{"compound": "Pd2TeSe3", "space_group": "#4", "system": "+0.8% (010) biaxial strain", "method": "MACE-MPA-0 (machine-learned potential)", "energy relative to the unstrained cell [meV/atom]": 0.655, "mean in-plane stress, positive in tension [GPa]": 0.609}
{"compound": "Pb2HfTiO6", "space_group": "#87", "system": "-0.75% (001) biaxial strain", "method": "PET-OMat-S (machine-learned potential)", "energy relative to the unstrained cell [meV/atom]": 1.294, "mean in-plane stress, positive in tension [GPa]": -2.097}
{"compound": "GaAlP2", "space_group": "#8", "system": "-2.25% uniaxial deformation along [010]", "method": "DFT-PBE", "energy relative to the unstrained cell [meV/atom]": 4.503, "uniaxial stress, positive in tension [GPa]": -3.021}
{"compound": "SnMoO5", "space_group": "#11", "system": "+1.6% (001) biaxial strain", "method": "rev-vdW-DF2", "energy relative to the unstrained cell [meV/atom]": 4.839, "mean in-plane stress, positive in tension [GPa]": 4.032}
{"compound": "tetradymite-type Sb2SeTe2", "system": "+2.25% (0001) biaxial strain", "method": "r²SCAN+D3(BJ)", "energy relative to the unstrained cell [meV/atom]": 7.668, "mean in-plane stress, positive in tension [GPa]": 1.776}
{"compound": "Mg2SnGeO6", "space_group": "R3", "system": "+0.8% uniaxial strain along [1-100]", "method": "rigid-ion Morse (force field)", "energy relative to the unstrained cell [meV/atom]": 0.541, "uniaxial stress, positive in tension [GPa]": 2.030}
{"compound": "SnGeO4", "space_group": "Cmmm", "system": "-1% biaxial strain in the (001) plane", "method": "DFT-PBEsol", "energy relative to the unstrained cell [meV/atom]": 2.552, "mean in-plane stress, positive in tension [GPa]": -3.461}
{"compound": "Ba3Ti2SnO9", "space_group": "#35", "system": "+2.4% uniaxial deformation along [010]", "method": "rigid-ion Morse (force field)", "remark": "doubtful", "energy relative to the unstrained cell [meV/atom]": 5.499, "uniaxial stress, positive in tension [GPa]": 5.454}
{"compound": "PdNi3Ge4", "space_group": "#6", "system": "-1.6% (010) biaxial strain", "method": "PET-OMat-S (machine-learned potential)", "energy relative to the unstrained cell [meV/atom]": 2.137, "mean in-plane stress, positive in tension [GPa]": -1.455}
{"compound": "defect chalcopyrite cadmium indium selenide", "space_group": "#82", "system": "+3.6% (100) biaxial strain", "method": "DFT-PBE", "energy relative to the unstrained cell [meV/atom]": 7.023, "mean in-plane stress, positive in tension [GPa]": 1.082}
{"compound": "Nb2AlC MAX phase", "system": "+1.5% (0001) biaxial strain", "method": "PET-OMat-S (machine-learned potential)", "energy relative to the unstrained cell [meV/atom]": 4.693, "mean in-plane stress, positive in tension [GPa]": 3.377}
{"compound": "beta-hafnium chloronitride", "system": "+0.5% (0001) biaxial strain", "method": "optB88-vdW", "energy relative to the unstrained cell [meV/atom]": 0.668, "mean in-plane stress, positive in tension [GPa]": 1.250}
{"compound": "Hf6CoNi3Si6", "space_group": "Cm", "system": "+1.5% biaxial strain in the (001) plane, other dimensions held", "method": "DFT-PBEsol", "remark": "doubtful", "energy relative to the unstrained cell [meV/atom]": 8.350}
{"compound": "Hf3NbC2N2", "space_group": "#8", "system": "-4.5% uniaxial deformation along [001]", "method": "PET-MAD-S 1.6 (machine-learned potential)", "energy relative to the unstrained cell [meV/atom]": 26.86, "uniaxial stress, positive in tension [GPa]": -16.12}
{"compound": "hexagonal La2O3", "space_group": "P-3m1", "system": "+2% uniaxial strain along [11-20]", "method": "MACE-MPA-0 (machine-learned potential)", "energy relative to the unstrained cell [meV/atom]": 1.083, "uniaxial stress, positive in tension [GPa]": 1.047}
{"compound": "MnZnO2", "space_group": "P3m1", "system": "+1.5% biaxial strain in the (0001) plane", "method": "rigid-ion Morse (force field)", "energy relative to the unstrained cell [meV/atom]": 1.960, "mean in-plane stress, positive in tension [GPa]": 1.539}
{"compound": "TaNbN2", "space_group": "#25", "system": "+2% (010) biaxial strain", "method": "PET-OMat-S (machine-learned potential)", "energy relative to the unstrained cell [meV/atom]": 19.94, "mean in-plane stress, positive in tension [GPa]": 13.83}
{"compound": "CaMg2PBi", "space_group": "#156", "system": "+3.6% (11-20) biaxial strain", "method": "MACE-MPA-0+D3(BJ) (machine-learned potential)", "energy relative to the unstrained cell [meV/atom]": 14.32, "mean in-plane stress, positive in tension [GPa]": 2.411}
{"compound": "Mn4AuZn3", "space_group": "#123", "system": "-1% uniaxial deformation along [100]", "method": "MACE-MPA-0 (machine-learned potential)", "energy relative to the unstrained cell [meV/atom]": -0.033, "uniaxial stress, positive in tension [GPa]": 0.094}
{"compound": "wurtzite gallium mononitride", "space_group": "#186", "system": "+2.4% (10-10) biaxial strain, out-of-plane dimension fixed", "method": "PET-OMAD-S+D3(BJ) (machine-learned potential)", "energy relative to the unstrained cell [meV/atom]": 17.33, "mean in-plane stress, positive in tension [GPa]": 9.745}
{"compound": "InAlN2", "space_group": "P3m1", "system": "+1% biaxial strain in the (0001) plane", "method": "DFT-PBE", "energy relative to the unstrained cell [meV/atom]": 2.398, "mean in-plane stress, positive in tension [GPa]": 2.917}
{"compound": "Sc4InN5", "space_group": "Immm", "system": "+0.8% biaxial strain in the (010) plane", "method": "PET-MAD-S 1.6 (machine-learned potential)", "energy relative to the unstrained cell [meV/atom]": 1.836, "mean in-plane stress, positive in tension [GPa]": 3.101}
{"compound": "cubic BaZrO3", "space_group": "Pm-3m", "system": "+1.2% uniaxial strain along [001]", "method": "rigid-ion Morse (force field)", "energy relative to the unstrained cell [meV/atom]": 2.179, "uniaxial stress, positive in tension [GPa]": 3.852}
{"compound": "Ni3Sn4", "space_group": "#12", "system": "+0.5% (001) biaxial strain", "method": "SevenNet-0 (machine-learned potential)", "energy relative to the unstrained cell [meV/atom]": 0.260, "mean in-plane stress, positive in tension [GPa]": 0.460}